monoclinic C1 Nb1 Zr1 (space group P2/m, no. 10); LDA; mean distance from the Zr site to its 3 nearest neighbours 2.276 Å
monoclinic C2 Ge2 Si3 Zr1 (space group Pm, no. 6); r2SCAN; mean distance from the Zr site to its 3 nearest neighbours 2.239 Å